First-principles data

[DFT (r2SCAN)] wurtzite indium(III) phosphide (space group P63mc), Bi_{In}, 1 in every 24 substituted: cell length a = 4.187 angstrom, lattice parameter c = 6.868 angstrom, mean distance between the dopant and its 4 nearest neighbours = 2.762 angstrom, volumetric strain based on volume per atom = 1.226 %
[DFT (r2SCAN)] Ti5Rh3 (space group Im-3m), Cu substituting for Rh, 1 in 12: cell length a = 6.204 angstrom, mean distance between the dopant and its 8 nearest neighbours = 2.684 angstrom, volumetric strain based on volume per atom = -0.079 %
[DFT (r2SCAN)] rhombohedral lanthanum orthoferrite, Ca_{La}, Ca doping level: 25%: cell length a = 5.527 angstrom, lattice parameter c = 13.32 angstrom, mean distance between the dopant and its 9 nearest neighbours = 2.644 angstrom, volumetric strain based on volume per atom = -3.832 %
[DFT (PBEsol)] La3Ga3Al (space group P-1): cell length a = 4.604 angstrom, lattice parameter b = 5.956 angstrom, lattice parameter c = 13.75 angstrom
[DFT (r2SCAN)] Co3NiPd2Pt2 (space group P-4m2), In_{Pd}, 1 in every 8 substituted: cell length a = 3.845 angstrom, lattice parameter c = 7.236 angstrom, mean distance between the dopant and its 12 nearest neighbours = 2.722 angstrom, volumetric strain based on volume per atom = 1.257 %
[r2SCAN+D3(BJ)] ordered SnS0.75SeTe0.25 (space group Pm): cell length a = 6.561 angstrom, lattice parameter b = 3.804 angstrom, lattice parameter c = 12.55 angstrom
[DFT (r2SCAN)] ordered Ga0.8Al0.2As (space group Imm2): cell length a = 4.010 angstrom, lattice parameter b = 20.04 angstrom, lattice parameter c = 5.668 angstrom, mass density = 4.961 g/cm^3, avg. NN distance rNN = 2.453 angstrom, shortest interatomic distance = 2.451 angstrom
[DFT (PBEsol)] Ba2O9SrTi3 (space group Cm), K_{Ba}, 1 in every 4 substituted: cell length a = 5.594 angstrom, lattice parameter b = 16.76 angstrom, lattice parameter c = 3.932 angstrom, mean distance between the dopant and its 12 nearest neighbours = 2.824 angstrom, volumetric strain based on volume per atom = -0.855 %
[hybrid DFT (HSE06)] hafnon (hafnium orthosilicate), vanadium at the hafnium position, V doping level: 12.5%: cell length a = 6.558 angstrom, lattice parameter c = 5.930 angstrom, mean distance between the dopant and its 8 nearest neighbours = 2.103 angstrom, volumetric strain based on volume per atom = -1.498 %
[DFT (r2SCAN)] ordered Zr3Ga0.5Al0.5 (space group P-6m2): cell length a = 6.176 angstrom, lattice parameter c = 5.054 angstrom
[DFT (r2SCAN)] elpasolite Cs2NaLaCl6 (space group Fm-3m), K substituting for Na, 1 in 4: cell length a = 11.11 angstrom, mean distance between the dopant and its 6 nearest neighbours = 2.848 angstrom, volumetric strain based on volume per atom = 3.680 %
[DFT (r2SCAN)] AsSc4Te3 (space group Cmmm), Si_{As}, 1 in every 4 substituted: cell length a = 8.265 angstrom, lattice parameter b = 11.61 angstrom, lattice parameter c = 4.058 angstrom, mean distance between the dopant and its 6 nearest neighbours = 2.661 angstrom, volumetric strain based on volume per atom = 0.078 %
[DFT (r2SCAN)] BaF6Mo (space group R-3), Cr_{Mo}, 1 in every 4 substituted: cell length a = 6.212 angstrom, lattice parameter c = 15.50 angstrom, mean distance between the dopant and its 6 nearest neighbours = 1.897 angstrom, volumetric strain based on volume per atom = -8.141 %
[DFT (r2SCAN)] Co12P7Y2 (space group P-6), Sc_{Y} (15-fold site), 1 in every 4 substituted (remark: doubtful: the cells may differ in a second way, such as a distortion that only some of them made, so their differences needn't come from the stated change): cell length a = 8.907 angstrom, lattice parameter c = 3.575 angstrom, volumetric strain based on volume per atom = -1.506 %
[DFT (r2SCAN)] As2CoRuSr (space group I-4m2): cell length a = 3.967 angstrom, lattice parameter c = 12.12 angstrom
[DFT (r2SCAN)] AlBaO8P2 (space group P-3m1): cell length a = 5.069 angstrom, lattice parameter c = 7.290 angstrom
[DFT (r2SCAN)] Ti3V2N4 (space group C2/m): cell length a = 9.763 angstrom, lattice parameter b = 2.948 angstrom, lattice parameter c = 7.381 angstrom, mass density = 5.580 g/cm^3, avg. NN distance rNN = 2.027 angstrom, ∠(a, c) of the conventional cell = 122.4 degrees
[DFT (r2SCAN)] HfNb2O9Sr3 (space group P4/mmm): cell length a = 4.060 angstrom, lattice parameter c = 12.22 angstrom
[DFT (PBEsol)] Ir8Mn (space group I4/mmm), Ru_{Ir} (next to 10 Ir and 2 Mn), 1 in every 24 substituted: cell length a = 8.061 angstrom, lattice parameter c = 3.800 angstrom, mean distance between the dopant and its 12 nearest neighbours = 2.671 angstrom, volumetric strain based on volume per atom = -0.191 %
[DFT (PBEsol)] Pb8S5Se3 (space group P1): cell length a = 4.229 angstrom, lattice parameter b = 9.466 angstrom, lattice parameter c = 11.18 angstrom
[DFT (r2SCAN)] Y2IrAuC (space group P4/mmm), Ni substituting for Au, 12.5% Ni: cell length a = 5.000 angstrom, lattice parameter c = 3.830 angstrom, mean distance between the dopant and its 22 nearest neighbours = 3.575 angstrom, volumetric strain based on volume per atom = -0.478 %
[DFT (PBEsol)] LiSe2Tb (space group R-3m): cell length a = 4.030 angstrom, lattice parameter c = 19.09 angstrom, mass density = 6.006 g/cm^3, avg. NN distance rNN = 2.809 angstrom, shortest interatomic distance = 2.799 angstrom
[DFT (r2SCAN)] GaMnNbNi (space group F-43m): cell length a = 5.945 angstrom, mass density = 8.733 g/cm^3, avg. NN distance rNN = 2.574 angstrom, mean interatomic distance between gallium and its 8 nearest neighbouring atoms = 2.574 angstrom
[DFT (r2SCAN)] ordered Hf0.25Zr0.25Ti0.5Se2, Br_{Se} (next to 2 Ti and 1 Zr) in a sheet, 1 in every 32 substituted: cell length a = 7.380 angstrom, lattice parameter b = 12.78 angstrom, z_max − z_min of the atomic positions = 3.145 angstrom, mean distance between the dopant and its 3 nearest neighbours = 2.820 angstrom, relative change in area per atom = 0.161 %
[hybrid DFT (HSE06)] Sr4PbSe5 (space group I4/m): cell length a = 9.895 angstrom, lattice parameter c = 6.244 angstrom
[DFT (r2SCAN)] Ag7Al (space group P4/mmm): cell length a = 4.093 angstrom, lattice parameter c = 8.106 angstrom
[DFT (r2SCAN)] LaMg2Zn4 (space group I4/mmm): cell length a = 6.958 angstrom, lattice parameter c = 5.598 angstrom, mass density = 5.503 g/cm^3, avg. NN distance rNN = 2.723 angstrom, shortest interatomic distance = 2.595 angstrom
[DFT (r2SCAN)] Te6Zr5 (space group P-3m1), Sn_{Zr} (site 4 of 4), 1 in every 15 substituted: cell length a = 11.89 angstrom, lattice parameter c = 7.156 angstrom, mean distance between the dopant and its 11 nearest neighbours = 3.357 angstrom, volumetric strain based on volume per atom = 1.366 %
[DFT (r2SCAN)] Ga3V5 (space group I-4m2): cell length a = 3.669 angstrom, lattice parameter c = 16.20 angstrom
[DFT (r2SCAN)] BaSb2Zn2 (space group I4/mmm), S_{Sb}, 1 in every 10 substituted: cell length a = 4.372 angstrom, lattice parameter c = 14.27 angstrom, mean distance between the dopant and its 4 nearest neighbours = 2.544 angstrom, volumetric strain based on volume per atom = -1.513 %
[hybrid DFT (HSE06)] Ba3Bi4Sc2 (space group C2/m): cell length a = 15.79 angstrom, lattice parameter b = 4.940 angstrom, lattice parameter c = 10.78 angstrom, mass density = 6.242 g/cm^3, avg. NN distance rNN = 3.071 angstrom, ∠(a, c) of the conventional cell = 122.2 degrees
[r2SCAN+D3(BJ)] ordered In1.5Al0.5Se3 (space group Cm), P_{Se} (site 2 of 6), 1 in every 18 substituted: cell length a = 6.904 angstrom, lattice parameter b = 3.937 angstrom, lattice parameter c = 19.14 angstrom, mean distance between the dopant and its 3 nearest neighbours = 2.552 angstrom, volumetric strain based on volume per atom = -0.059 %